Relaxed structures from a DFT study of Al on Si's site next to a vacancy of N in Si2N2O (Cmc21)

They can include metastable forms and reference structures, such as a clean host or a free molecule. Learned potentials proposed many of the starting structures, and made any amorphous part.

A periodic cell (AlN63O32Si63), relaxed in HSE06:
159
Lattice="-4.4433 -8.2584 -9.7141 4.4433 8.2584 -9.7141 13.33 2.7528 0" pbc="T T T"
N 2.024 -0.672 -17.756
N 6.381 2.088 -17.766
N 11.385 2.06 -17.743
O 8.882 1.176 -17.244
O 13.342 3.861 -17.245
Si 1.59 0.822 -16.999
Si 10.448 0.827 -16.998
Si 7.311 0.86 -17.015
Si 11.764 3.571 -16.996
N 6.911 0.685 -15.35
N 2.403 -2.067 -15.323
N 1.93 0.683 -15.32
N 10.788 0.671 -15.317
N 2.483 3.431 -15.327
N 6.392 3.436 -15.334
N 11.37 3.431 -15.327
O 8.833 -1.211 -14.864
O -0.046 -1.14 -14.786
O 4.427 1.61 -14.817
O 8.895 4.343 -14.799
Si 7.254 -0.864 -14.667
Si 10.414 -0.852 -14.584
Si 1.525 -0.817 -14.56
Si 2.853 1.926 -14.568
Si 5.996 1.934 -14.579
Si 11.712 1.922 -14.561
Si 7.325 4.672 -14.573
Si 10.464 4.681 -14.567
N 6.866 -0.701 -12.98
N 2.461 -3.434 -12.906
N 1.93 -0.678 -12.894
N 10.798 -0.697 -12.913
N 2.482 2.076 -12.895
N 6.38 2.074 -12.912
N 11.338 2.077 -12.889
N 6.942 4.822 -12.902
N 10.844 4.83 -12.894
N 15.283 7.583 -12.897
N 6.4 -3.434 -12.819
O -0.022 -4.362 -12.379
O 4.423 -1.619 -12.387
O 8.854 1.099 -12.41
O 4.446 3.896 -12.365
O 13.319 3.886 -12.369
O 8.902 6.64 -12.366
Si 2.851 -1.93 -12.151
Si 7.277 0.799 -12.186
Si 10.429 0.814 -12.151
Si -1.595 -4.683 -12.15
Si 1.553 -4.678 -12.145
Si 5.996 -1.941 -12.136
Si 1.565 0.828 -12.134
Si 2.869 3.583 -12.139
Si 6.022 3.582 -12.14
Si 11.744 3.581 -12.128
Si 7.33 6.324 -12.137
Si 10.474 6.331 -12.128
N -1.967 -4.828 -10.475
N 1.949 -4.822 -10.478
N 2.491 -2.079 -10.476
N 6.378 -2.059 -10.457
N 1.955 0.678 -10.467
N 6.918 0.665 -10.504
N 10.825 0.678 -10.484
N 2.488 3.432 -10.468
N 6.423 3.432 -10.472
N 6.956 6.177 -10.466
N 10.848 6.19 -10.452
N 11.375 8.944 -10.468
N 15.299 8.94 -10.471
N 6.963 -4.833 -10.446
N 11.379 3.447 -10.449
O -0.004 -6.639 -9.958
O -0.001 -1.148 -9.961
O 8.878 -1.14 -9.957
O 4.45 1.623 -9.969
O 13.332 7.131 -9.957
O 4.453 -3.907 -9.948
O 8.913 4.374 -9.88
O 4.469 7.1 -9.912
Si -1.577 -6.329 -9.714
Si 1.567 -6.324 -9.722
Si 2.878 -3.583 -9.721
Si 6.028 -3.582 -9.713
Si 1.574 -0.834 -9.717
Si 7.306 -0.823 -9.715
Si 10.45 -0.827 -9.717
Si 2.877 1.925 -9.716
Si 6.026 1.923 -9.727
Si 11.753 1.921 -9.727
Si 7.331 4.677 -9.694
Si 10.486 4.7 -9.658
Si 6.046 7.423 -9.702
Si 11.762 7.441 -9.709
Si 14.907 7.436 -9.715
Si 16.222 10.175 -9.697
N 6.398 2.077 -8.053
N 11.375 2.068 -8.063
N -1.95 -6.179 -8.041
N 2.5 -3.435 -8.048
N 6.415 -3.433 -8.041
N 1.971 -0.693 -8.049
N 6.944 -0.671 -8.04
N 10.829 -0.678 -8.046
N 2.515 2.064 -8.041
N 6.95 4.836 -8.023
N 10.893 4.862 -7.97
N 11.392 7.599 -8.034
N 15.264 7.575 -8.038
O 4.434 3.911 -7.556
O 13.363 3.877 -7.605
O -0.007 -4.345 -7.519
O 4.462 -1.617 -7.541
O 8.888 1.154 -7.504
Si -1.58 -4.671 -7.284
Si 1.566 -4.664 -7.291
Si 2.893 -1.933 -7.293
Si 6.033 -1.926 -7.288
Si 1.591 0.813 -7.299
Si 7.314 0.836 -7.28
Si 10.463 0.832 -7.284
Si 2.867 3.579 -7.291
Si 6.003 3.585 -7.294
Si 11.805 3.554 -7.293
O 8.947 6.648 -7.303
Si 7.342 6.333 -7.239
Si 10.545 6.371 -7.166
N 2.536 -2.076 -5.618
N 6.397 -2.071 -5.611
N 1.926 0.667 -5.617
N 6.924 0.685 -5.611
N 10.856 0.67 -5.617
N 2.477 3.424 -5.62
N 6.311 3.428 -5.612
N 11.512 3.372 -5.645
O 8.769 4.418 -5.228
O 8.884 -1.13 -5.092
O 4.416 1.569 -5.091
O 0.047 -1.259 -5.046
Si 1.601 -0.85 -4.852
Si 7.31 -0.821 -4.852
Si 10.459 -0.825 -4.855
Si 2.849 1.913 -4.861
Si 5.983 1.916 -4.856
Si 11.818 1.888 -4.861
Si 7.231 4.684 -4.874
Al 10.376 4.432 -4.777
N 1.986 -0.684 -3.184
N 6.941 -0.678 -3.177
N 2.481 2.069 -3.19
N 6.377 2.07 -3.185
N 11.378 2.083 -3.196
O 8.887 1.155 -2.657
O 13.347 3.868 -2.658
Si 1.588 0.813 -2.424
Si 7.312 0.835 -2.427
Si 10.465 0.836 -2.428
Si 11.773 3.582 -2.406
N 1.963 0.671 -0.753

A periodic cell (AlN63O32Si63, charge -1, net moment 1 μB), relaxed in HSE06:
159
Lattice="-4.4433 -8.2584 -9.7141 4.4433 8.2584 -9.7141 13.33 2.7528 0" pbc="T T T"
N 1.95 -0.686 -17.762
N 6.396 2.07 -17.76
N 11.369 2.089 -17.781
O 13.335 3.897 -17.264
O 8.888 1.143 -17.246
Si 1.572 0.819 -17
Si 7.317 0.822 -17.008
Si 10.467 0.851 -16.994
Si 11.753 3.602 -17.038
N 11.348 3.477 -15.396
N 2.492 -2.082 -15.332
N 1.961 0.673 -15.333
N 6.943 0.686 -15.334
N 10.847 0.735 -15.325
N 2.497 3.419 -15.309
N 6.37 3.439 -15.33
O 8.852 4.377 -14.914
O 0.01 -1.142 -14.85
O 8.918 -1.107 -14.767
O 4.447 1.594 -14.802
Si 1.576 -0.832 -14.572
Si 7.337 -0.814 -14.568
Si 2.873 1.91 -14.556
Si 6.018 1.927 -14.574
Si 11.773 2.016 -14.553
Si 7.3 4.69 -14.591
Si 10.423 4.695 -14.603
Si 10.493 -0.755 -14.539
N 2.509 -3.451 -12.897
N 6.407 -3.425 -12.903
N 1.995 -0.7 -12.914
N 6.944 -0.664 -12.901
N 10.902 -0.582 -12.871
N 2.501 2.057 -12.886
N 6.405 2.083 -12.905
N 6.939 4.839 -12.912
N 10.721 4.785 -12.948
N 15.275 7.563 -12.889
O 13.341 3.744 -12.461
O 0.013 -4.369 -12.361
O 4.456 -1.622 -12.387
O 8.906 1.165 -12.386
O 4.444 3.896 -12.38
O 8.88 6.692 -12.346
Si 6.029 -1.915 -12.153
Si 1.551 0.799 -12.156
Al 11.668 3.365 -12.224
Si 6.022 3.59 -12.15
Si 10.449 6.268 -12.161
Si 1.585 -4.692 -12.14
Si -1.572 -4.635 -12.125
Si 2.884 -1.937 -12.145
Si 7.336 0.844 -12.146
Si 10.504 0.946 -12.06
Si 2.87 3.565 -12.137
Si 7.317 6.347 -12.144
N -1.952 -4.826 -10.455
N 1.963 -4.837 -10.47
N 6.927 -4.819 -10.484
N 2.492 -2.074 -10.473
N 6.389 -2.059 -10.484
N 1.945 0.673 -10.471
N 6.947 0.689 -10.476
N 2.497 3.433 -10.463
N 6.395 3.436 -10.477
N 6.916 6.184 -10.478
N 10.846 6.156 -10.479
N 11.374 8.92 -10.475
N 15.278 8.937 -10.475
N 10.808 0.652 -10.375
N 11.375 3.389 -10.387
O 0.004 -6.651 -9.952
O 4.439 -3.892 -9.958
O 4.436 7.129 -9.964
O -0.007 -1.194 -9.922
O 8.873 -1.186 -9.931
O 4.443 1.608 -9.943
O 8.884 4.381 -9.946
O 13.333 7.116 -9.942
Si -1.568 -6.334 -9.71
Si 1.58 -6.345 -9.718
Si 2.865 -3.579 -9.715
Si 6.012 -3.567 -9.735
Si 10.442 -0.854 -9.673
Si 1.557 -0.83 -9.716
Si 7.309 -0.822 -9.719
Si 2.863 1.918 -9.713
Si 6.019 1.93 -9.718
Si 11.747 1.915 -9.663
Si 10.479 4.641 -9.713
Si 7.317 4.683 -9.718
Si 6.011 7.432 -9.719
Si 11.749 7.404 -9.725
Si 14.904 7.432 -9.708
Si 16.191 10.189 -9.728
N 6.403 -3.404 -8.079
N 6.918 -0.66 -8.055
N -1.942 -6.199 -8.037
N 2.477 -3.43 -8.046
N 1.945 -0.667 -8.042
N 10.806 -0.715 -7.996
N 11.41 2.037 -7.975
N 2.488 2.086 -8.036
N 6.4 2.081 -8.046
N 6.935 4.828 -8.046
N 10.821 4.816 -8.021
N 11.378 7.572 -8.048
N 15.291 7.597 -8.039
O 4.429 -1.609 -7.55
O -0.01 -4.37 -7.527
O 8.887 1.141 -7.506
O 4.446 3.897 -7.517
O 13.324 3.911 -7.51
O 8.888 6.658 -7.506
Si -1.578 -4.697 -7.266
Si 1.565 -4.682 -7.291
Si 2.857 -1.918 -7.292
Si 6.005 -1.912 -7.306
Si 1.567 0.84 -7.284
Si 7.311 0.833 -7.284
Si 10.458 0.809 -7.258
Si 2.868 3.597 -7.276
Si 6.02 3.585 -7.285
Si 11.752 3.573 -7.275
Si 7.315 6.331 -7.285
Si 10.463 6.327 -7.283
N 2.475 -2.055 -5.622
N 6.371 -2.051 -5.642
N 1.945 0.705 -5.608
N 6.928 0.68 -5.614
N 10.829 0.667 -5.585
N 6.404 3.428 -5.614
N 11.381 3.433 -5.599
N 2.496 3.474 -5.599
N 10.864 6.194 -5.611
O 8.878 -1.152 -5.1
O -0.003 -1.136 -5.082
O 4.432 1.63 -5.085
O 8.898 4.375 -5.098
Si 1.569 -0.807 -4.857
Si 7.3 -0.838 -4.862
Si 6.012 1.923 -4.856
Si 11.75 1.922 -4.851
Si 7.321 4.676 -4.858
Si 10.472 4.687 -4.858
Si 10.451 -0.845 -4.844
Si 2.858 1.96 -4.849
N 1.957 -0.66 -3.188
N 6.927 -0.711 -3.19
N 2.471 2.116 -3.179
N 6.393 2.057 -3.185
N 11.37 2.069 -3.18
O 8.877 1.122 -2.671
O 13.329 3.894 -2.666
Si 1.576 0.846 -2.428
Si 7.301 0.794 -2.435
Si 10.451 0.816 -2.43
Si 11.755 3.58 -2.435
N 1.954 0.683 -0.757

A periodic cell (AlN63O32Si63, charge -2), relaxed in HSE06:
159
Lattice="-4.4433 -8.2584 -9.7141 4.4433 8.2584 -9.7141 13.33 2.7528 0" pbc="T T T"
N 1.943 -0.668 -17.781
N 6.334 1.981 -17.754
N 11.371 2.09 -17.757
O 8.87 1.143 -17.229
O 13.337 3.896 -17.22
Si 1.582 0.831 -17
Si 7.301 0.788 -16.998
Si 10.451 0.849 -16.996
Si 11.761 3.588 -16.993
N 2.446 -2.074 -15.339
N 1.96 0.674 -15.332
N 6.925 0.652 -15.324
N 10.824 0.699 -15.321
N 2.501 3.427 -15.336
N 6.406 3.395 -15.334
N 11.373 3.435 -15.325
O -0.008 -1.124 -14.791
O 8.885 -1.141 -14.787
O 4.44 1.596 -14.796
O 8.887 4.382 -14.797
Si 7.307 -0.847 -14.559
Si 10.461 -0.817 -14.569
Si 2.865 1.92 -14.556
Si 6.016 1.908 -14.569
Si 11.749 1.935 -14.555
Si 7.297 4.695 -14.626
Si 10.461 4.68 -14.561
Si 1.571 -0.82 -14.539
N 2.46 -3.436 -12.897
N 6.383 -3.433 -12.878
N 1.964 -0.69 -12.882
N 6.929 -0.689 -12.887
N 10.841 -0.666 -12.896
N 2.474 2.073 -12.898
N 6.397 2.062 -12.899
N 11.373 2.08 -12.886
N 6.926 4.828 -12.937
N 10.857 4.815 -12.89
N 15.286 7.583 -12.903
O -0.007 -4.388 -12.375
O 4.429 -1.625 -12.405
O 8.885 1.135 -12.383
O 4.446 3.887 -12.413
O 8.893 6.635 -12.388
O 13.354 3.873 -12.338
Si -1.582 -4.687 -12.164
Si 6.02 3.583 -12.167
Si 7.305 6.338 -12.194
Si 1.57 -4.69 -12.134
Si 2.849 -1.942 -12.064
Si 5.988 -1.925 -12.128
Si 1.61 0.795 -12.059
Si 7.313 0.82 -12.139
Si 10.462 0.836 -12.121
Si 2.87 3.575 -12.148
Si 11.784 3.574 -12.11
Si 10.466 6.319 -12.141
N 1.969 -4.885 -10.48
N -1.967 -4.826 -10.488
N 6.992 -4.809 -10.467
N 6.385 -2.066 -10.459
N 6.942 0.685 -10.465
N 6.399 3.445 -10.492
N 2.526 3.484 -10.477
N 6.923 6.2 -10.511
N 10.842 6.167 -10.469
N 11.365 8.901 -10.476
N 15.261 8.965 -10.47
N 2.548 -2.14 -10.433
N 2.04 0.7 -10.444
N 10.812 0.703 -10.447
N 11.383 3.427 -10.443
O -0.022 -6.669 -9.982
O 4.495 -4.004 -9.979
O 8.866 4.372 -10.032
O 8.889 -1.15 -9.935
O 4.465 1.671 -9.912
O 4.439 7.093 -9.948
O 13.342 7.116 -9.948
O -0.007 -1.234 -9.825
Si 1.557 -6.37 -9.722
Si -1.59 -6.334 -9.738
Si 2.912 -3.626 -9.733
Si 6.029 -3.589 -9.713
Si 7.314 -0.826 -9.706
Si 10.466 -0.814 -9.714
Si 6.031 1.945 -9.713
Si 11.809 1.917 -9.669
Si 2.868 1.954 -9.709
Si 7.306 4.698 -9.746
Si 10.432 4.66 -9.718
Si 6.01 7.439 -9.741
Si 11.764 7.404 -9.711
Si 14.917 7.446 -9.713
Si 16.2 10.193 -9.714
Al 1.627 -0.794 -9.305
N -1.956 -6.179 -8.059
N 2.466 2.153 -8.055
N 6.953 4.843 -8.063
N 2.636 -3.621 -8.033
N 6.431 -3.424 -8.048
N 6.953 -0.672 -8.033
N 10.871 -0.662 -8.044
N 6.432 2.094 -8.045
N 11.39 2.127 -7.996
N 10.67 4.813 -8.03
N 11.392 7.534 -8.037
N 15.296 7.623 -8.046
O 0.03 -4.384 -7.526
Si 2.849 -1.958 -7.452
O 4.479 -1.643 -7.491
Si 1.331 0.916 -7.453
O 8.907 1.141 -7.512
O 4.463 3.937 -7.522
O 8.858 6.733 -7.482
Si -1.547 -4.675 -7.293
Si 1.609 -4.739 -7.301
Si 6.033 -1.928 -7.279
Si 7.33 0.834 -7.283
Si 10.489 0.851 -7.278
Si 2.879 3.612 -7.295
Si 6.03 3.596 -7.292
O 13.142 4.348 -7.283
Si 10.418 6.335 -7.274
Si 7.293 6.351 -7.285
Si 11.684 3.662 -7.238
N 2.451 -2.096 -5.704
N 1.912 0.702 -5.72
N 6.428 -2.083 -5.608
N 6.937 0.68 -5.614
N 10.848 0.672 -5.608
N 6.391 3.431 -5.62
N 11.279 3.416 -5.581
N 2.505 3.468 -5.62
N 10.82 6.176 -5.603
O -0.016 -1.108 -5.114
O 8.898 -1.138 -5.094
O 4.427 1.611 -5.121
O 8.848 4.397 -5.074
Si 1.584 -0.805 -4.969
Si 7.323 -0.828 -4.857
Si 10.474 -0.831 -4.86
Si 2.832 1.912 -4.931
Si 5.997 1.923 -4.867
Si 11.746 1.933 -4.855
Si 7.273 4.692 -4.842
Si 10.42 4.682 -4.826
N 1.972 -0.672 -3.263
N 6.939 -0.691 -3.187
N 2.477 2.079 -3.233
N 6.379 2.057 -3.195
N 11.376 2.071 -3.177
O 8.877 1.137 -2.669
O 13.331 3.886 -2.708
Si 1.578 0.819 -2.487
Si 7.302 0.819 -2.431
Si 10.454 0.828 -2.43
Si 11.764 3.58 -2.432
N 1.934 0.682 -0.797

A periodic cell (AlN63O32Si63), relaxed in DD-r2SCAN (31.1% exact exchange):
159
Lattice="-4.4162 -8.2106 -9.6588 4.4162 8.2106 -9.6588 13.2486 2.7369 0" pbc="T T T"
N 2.006 -0.668 -17.654
N 6.335 2.077 -17.664
N 11.319 2.048 -17.641
O 8.826 1.174 -17.151
O 13.259 3.842 -17.151
Si 1.578 0.82 -16.903
Si 10.381 0.825 -16.902
Si 7.266 0.859 -16.92
Si 11.692 3.553 -16.9
N 6.872 0.685 -15.263
N 2.39 -2.052 -15.235
N 1.911 0.683 -15.232
N 10.715 0.672 -15.229
N 2.471 3.415 -15.239
N 6.346 3.42 -15.246
N 11.305 3.415 -15.239
O 8.777 -1.203 -14.782
O -0.048 -1.134 -14.706
O 4.398 1.6 -14.737
O 8.839 4.316 -14.719
Si 7.209 -0.858 -14.585
Si 1.512 -0.811 -14.478
Si 10.347 -0.845 -14.502
Si 2.835 1.915 -14.486
Si 5.957 1.924 -14.498
Si 11.639 1.912 -14.479
Si 7.279 4.646 -14.491
Si 10.397 4.655 -14.484
N 6.827 -0.699 -12.907
N 2.451 -3.415 -12.832
N 1.911 -0.674 -12.82
N 10.726 -0.693 -12.838
N 2.471 2.063 -12.821
N 6.334 2.061 -12.838
N 11.271 2.065 -12.815
N 6.903 4.795 -12.828
N 10.771 4.802 -12.82
N 15.182 7.539 -12.823
N 6.353 -3.416 -12.745
O -0.023 -4.332 -12.313
O 4.394 -1.605 -12.319
O 8.798 1.096 -12.343
O 4.417 3.877 -12.299
O 13.236 3.868 -12.303
O 8.846 6.606 -12.301
Si -1.586 -4.652 -12.081
Si 1.541 -4.649 -12.077
Si 2.833 -1.916 -12.083
Si 5.956 -1.928 -12.068
Si 1.553 0.826 -12.066
Si 7.231 0.796 -12.118
Si 10.362 0.812 -12.082
Si 2.851 3.564 -12.07
Si 5.983 3.563 -12.073
Si 11.671 3.563 -12.059
Si 7.285 6.29 -12.069
Si 10.407 6.297 -12.06
N -1.951 -4.796 -10.415
N 1.931 -4.79 -10.418
N 6.924 -4.802 -10.386
N 2.479 -2.063 -10.416
N 6.333 -2.045 -10.398
N 1.936 0.677 -10.406
N 6.879 0.664 -10.444
N 10.752 0.678 -10.423
N 2.476 3.416 -10.407
N 6.377 3.416 -10.412
N 11.314 3.431 -10.388
N 6.918 6.145 -10.405
N 10.774 6.158 -10.391
N 11.309 8.897 -10.408
N 15.199 8.892 -10.41
O -0.006 -6.601 -9.906
O 4.424 -3.885 -9.895
O -0.003 -1.142 -9.908
O 8.822 -1.135 -9.906
O 4.421 1.614 -9.917
O 4.44 7.058 -9.86
O 13.249 7.09 -9.905
O 8.857 4.347 -9.827
Si -1.569 -6.291 -9.66
Si 1.555 -6.286 -9.668
Si 2.86 -3.561 -9.667
Si 5.989 -3.561 -9.659
Si 1.562 -0.829 -9.662
Si 7.26 -0.818 -9.661
Si 10.383 -0.821 -9.662
Si 2.858 1.914 -9.661
Si 5.986 1.913 -9.673
Si 11.68 1.911 -9.672
Si 11.689 7.4 -9.655
Si 14.813 7.393 -9.661
Si 7.286 4.65 -9.64
Si 10.419 4.674 -9.603
Si 6.007 7.381 -9.647
Si 16.123 10.117 -9.643
N -1.935 -6.143 -7.994
N 2.488 -3.415 -8.001
N 6.369 -3.414 -7.994
N 1.952 -0.689 -8.002
N 6.906 -0.667 -7.994
N 10.756 -0.674 -7.999
N 2.503 2.052 -7.994
N 6.352 2.065 -8.007
N 11.308 2.056 -8.016
N 6.911 4.808 -7.977
N 15.163 7.531 -7.991
N 11.326 7.556 -7.988
N 10.819 4.834 -7.923
O 13.28 3.858 -7.566
O -0.009 -4.315 -7.481
O 4.434 -1.603 -7.503
O 8.832 1.152 -7.465
O 4.405 3.892 -7.518
Si 1.554 -4.634 -7.25
Si 2.875 -1.919 -7.252
Si 1.579 0.811 -7.259
Si 11.733 3.536 -7.251
Si 2.849 3.56 -7.25
Si 5.963 3.567 -7.253
O 8.891 6.614 -7.265
Si -1.571 -4.641 -7.243
Si 5.994 -1.913 -7.248
Si 7.268 0.834 -7.24
Si 10.397 0.83 -7.243
Si 7.296 6.299 -7.199
Si 10.479 6.338 -7.127
N 2.525 -2.06 -5.585
N 6.351 -2.055 -5.579
N 1.906 0.667 -5.584
N 6.884 0.684 -5.578
N 10.783 0.67 -5.583
N 2.465 3.409 -5.588
N 6.265 3.412 -5.58
N 11.447 3.355 -5.61
O 8.714 4.393 -5.206
O 8.828 -1.124 -5.068
O 4.386 1.56 -5.067
O 0.047 -1.255 -5.021
Si 1.59 -0.845 -4.825
Si 7.264 -0.815 -4.826
Si 10.393 -0.82 -4.828
Si 2.83 1.904 -4.834
Si 5.943 1.906 -4.83
Si 11.747 1.876 -4.833
Al 10.31 4.403 -4.75
Si 7.186 4.658 -4.848
N 1.967 -0.68 -3.165
N 6.902 -0.674 -3.158
N 2.469 2.057 -3.171
N 6.331 2.058 -3.167
N 11.313 2.069 -3.176
O 8.832 1.153 -2.646
O 13.264 3.851 -2.648
Si 1.576 0.811 -2.411
Si 7.266 0.833 -2.414
Si 10.399 0.834 -2.415
Si 11.701 3.563 -2.393
N 1.944 0.671 -0.748

A periodic cell (AlN63O32Si63, charge -1, net moment 1 μB), relaxed in DD-r2SCAN (31.1% exact exchange):
159
Lattice="-4.4162 -8.2106 -9.6588 4.4162 8.2106 -9.6588 13.2486 2.7369 0" pbc="T T T"
N 1.934 -0.685 -17.659
N 6.353 2.055 -17.657
N 11.307 2.075 -17.678
O 8.835 1.138 -17.152
O 13.256 3.876 -17.17
Si 1.564 0.814 -16.903
Si 7.275 0.817 -16.912
Si 10.404 0.846 -16.899
Si 11.684 3.581 -16.942
N 11.287 3.458 -15.308
N 2.484 -2.069 -15.243
N 1.945 0.67 -15.244
N 6.908 0.683 -15.245
N 10.778 0.73 -15.238
N 2.488 3.4 -15.22
N 6.327 3.421 -15.242
O 0.011 -1.139 -14.77
O 8.8 4.347 -14.834
O 8.865 -1.104 -14.686
O 4.422 1.581 -14.721
Si 1.567 -0.829 -14.489
Si 7.294 -0.812 -14.485
Si 10.43 -0.753 -14.457
Si 2.858 1.897 -14.474
Si 5.983 1.914 -14.491
Si 11.704 2.001 -14.475
Si 7.259 4.661 -14.508
Si 10.36 4.665 -14.52
N 10.65 4.756 -12.873
N 2.5 -3.434 -12.822
N 6.363 -3.408 -12.828
N 1.977 -0.699 -12.839
N 6.908 -0.664 -12.826
N 10.833 -0.583 -12.797
N 2.493 2.042 -12.812
N 6.363 2.068 -12.83
N 6.905 4.808 -12.837
N 15.179 7.516 -12.815
O 13.26 3.73 -12.395
O 0.015 -4.343 -12.294
O 4.43 -1.61 -12.322
O 8.853 1.157 -12.319
O 4.42 3.875 -12.314
O 8.828 6.657 -12.278
Al 11.599 3.348 -12.152
Si 1.577 -4.665 -12.072
Si -1.559 -4.609 -12.056
Si 2.868 -1.926 -12.076
Si 5.992 -1.904 -12.085
Si 1.542 0.796 -12.087
Si 7.294 0.838 -12.077
Si 2.856 3.544 -12.068
Si 5.987 3.569 -12.081
Si 10.386 6.233 -12.091
Si 7.276 6.311 -12.075
Si 10.439 0.939 -11.993
N -1.933 -4.797 -10.394
N 1.947 -4.808 -10.409
N 6.891 -4.79 -10.423
N 2.484 -2.061 -10.412
N 6.345 -2.046 -10.423
N 1.929 0.67 -10.41
N 6.912 0.686 -10.415
N 2.489 3.414 -10.402
N 6.353 3.418 -10.416
N 6.881 6.149 -10.417
N 10.776 6.122 -10.418
N 11.312 8.87 -10.414
N 15.181 8.886 -10.415
N 10.737 0.649 -10.315
N 11.315 3.371 -10.323
O 0.006 -6.615 -9.9
O 4.413 -3.873 -9.904
O -0.005 -1.192 -9.869
O 8.82 -1.183 -9.878
O 4.418 1.595 -9.89
O 8.832 4.351 -9.894
O 4.411 7.084 -9.911
O 13.254 7.071 -9.889
Si -1.556 -6.299 -9.655
Si 1.571 -6.31 -9.663
Si 2.85 -3.56 -9.66
Si 5.976 -3.548 -9.68
Si 1.548 -0.828 -9.66
Si 7.267 -0.82 -9.664
Si 2.848 1.905 -9.658
Si 5.983 1.917 -9.663
Si 10.417 4.613 -9.658
Si 7.275 4.654 -9.663
Si 5.976 7.388 -9.664
Si 11.68 7.36 -9.67
Si 14.815 7.388 -9.654
Si 16.095 10.129 -9.673
Si 10.379 -0.85 -9.619
Si 11.678 1.901 -9.608
N -1.923 -6.166 -7.99
N 2.469 -3.413 -7.998
N 6.36 -3.388 -8.031
N 1.929 -0.666 -7.995
N 6.883 -0.66 -8.007
N 2.479 2.071 -7.989
N 6.357 2.066 -7.999
N 6.9 4.797 -7.998
N 10.75 4.785 -7.973
N 11.316 7.525 -8.001
N 15.194 7.55 -7.992
N 10.737 -0.714 -7.95
N 11.348 2.022 -7.928
O -0.008 -4.343 -7.488
O 4.403 -1.598 -7.511
O 8.835 1.136 -7.467
O 4.421 3.876 -7.478
O 13.245 3.889 -7.47
O 8.836 6.622 -7.466
Si 2.842 -1.907 -7.251
Si 5.969 -1.901 -7.264
Si -1.566 -4.67 -7.225
Si 1.556 -4.654 -7.249
Si 1.558 0.835 -7.242
Si 7.269 0.828 -7.243
Si 10.396 0.804 -7.217
Si 2.854 3.576 -7.235
Si 5.984 3.563 -7.244
Si 11.683 3.552 -7.234
Si 7.273 6.295 -7.244
Si 10.4 6.291 -7.241
N 2.467 -2.042 -5.588
N 6.329 -2.039 -5.608
N 1.93 0.702 -5.575
N 6.893 0.676 -5.58
N 10.76 0.664 -5.552
N 6.361 3.409 -5.581
N 11.319 3.414 -5.565
N 2.488 3.454 -5.566
N 10.794 6.159 -5.577
O -0.002 -1.132 -5.057
O 8.826 -1.148 -5.075
O 4.407 1.617 -5.059
O 8.845 4.347 -5.073
Si 1.561 -0.804 -4.829
Si 7.258 -0.836 -4.834
Si 10.388 -0.842 -4.817
Si 2.844 1.947 -4.822
Si 5.977 1.91 -4.828
Si 11.681 1.909 -4.823
Si 7.279 4.647 -4.831
Si 10.409 4.658 -4.831
N 1.941 -0.659 -3.168
N 6.892 -0.71 -3.171
N 6.351 2.042 -3.165
N 2.462 2.101 -3.16
N 11.307 2.054 -3.161
O 8.824 1.117 -2.659
O 13.249 3.873 -2.654
Si 1.567 0.841 -2.414
Si 7.26 0.789 -2.421
Si 10.389 0.811 -2.417
Si 11.686 3.559 -2.422
N 1.938 0.681 -0.751
